Computed values

RPBE//rev-vdW-DF2 predicts that Si2Cl6 on EtCp-precovered (1.9 nm⁻²) Ni/Si-terminated NiSi(111) (supercell area of 1.54 nm²) (remark: the same calculation in rev-vdW-DF2 missed its lab check on clean surfaces; the clean surface's cell may differ in width) has a shift in adsorption energy vs. the clean surface (positive if weaker) of -0.03 eV.
RPBE//rev-vdW-DF2 predicts that AlH3(N(CH3)3) adsorbed on Ir(111) precovered with 2.5 Me-amd per nm² (1.61 nm² cell, Me-amd: N,N'-dimethylacetamidinate) (remark: the same calculation in rev-vdW-DF2 missed its lab check on clean surfaces; it may split as it lands; the clean surface's cell may differ in width) has a shift in adsorption energy vs. the clean surface (positive if weaker) of 1.78 eV.
r2SCAN+rVV10//rev-vdW-DF2 predicts that Rh(C2H4)2(acac) adsorbed on Rh(111) precovered with 7.6 O per nm² (1.57 nm² cell, acac: acetylacetonate) (remark: the same calculation in rev-vdW-DF2 missed its lab check on clean surfaces; it may split as it lands; the layer has a lower arrangement that the search missed; the slab's lower magnetic state isn't used; it binds differently on the clean surface) has a shift in adsorption energy vs. the clean surface (positive if weaker) of 1.23 eV.
RPBE//rev-vdW-DF2 gives MoH2Cp2 adsorbed on Mo(110) precovered with 6.8 O per nm² (supercell area of 1.75 nm²) (remark: the same calculation in rev-vdW-DF2 missed its lab check on clean surfaces; an adsorbate's ring lies on the surface, and has nearly left its metal; an adsorbed state may be short-lived; it may split as it lands) a shift in adsorption energy vs. the clean surface (positive if weaker) of 0.88 eV.
rev-vdW-DF2 gives HCOOH adsorbed on Ru(0001) precovered with 1.3 dmpd per nm² (1.59 nm² cell, dmpd: 2,4-dimethylpentadienyl) (remark: this method missed its lab check on clean surfaces; the clean surface's cell may differ in width) a shift in adsorption energy vs. the clean surface (positive if weaker) of 0.05 eV.
r2SCAN+rVV10//rev-vdW-DF2 gives Si2Cl6 adsorbed on Si-terminated tetragonal MoSi2(112) precovered with 2.4 (CH3)3CN per nm² (1.65 nm² cell) (remark: the same calculation in rev-vdW-DF2 missed its lab check on clean surfaces; the clean surface's cell may differ in width) a shift in adsorption energy vs. the clean surface (positive if weaker) of 0.07 eV.
RPBE//rev-vdW-DF2 gives SiH3SiHSiH3* on Co/Si-terminated CoSi(100) bearing 0.6 pre-adsorbed 1,4-diisopropyl-1,4-diazabutadiene (iPr-dad) molecules per nm² (1.56 nm² cell, iPr-dad: 1,4-diisopropyl-1,4-diazabutadiene) (remark: the same calculation in rev-vdW-DF2 missed its lab check on clean surfaces; the clean surface's cell may differ in width) a shift in adsorption energy vs. the clean surface (positive if weaker) of 0.20 eV.
r2SCAN+rVV10//rev-vdW-DF2 predicts that AlCl3 adsorbed on Al/Ni-terminated NiAl(110) precovered with 2.4 dmap per nm² (1.64 nm² cell, dmap: 1-dimethylamino-2-propoxide) (remark: the same calculation in rev-vdW-DF2 missed its lab check on clean surfaces; the layer has a lower arrangement that the search missed; the clean surface's cell may differ in width) has a shift in adsorption energy vs. the clean surface (positive if weaker) of -0.38 eV.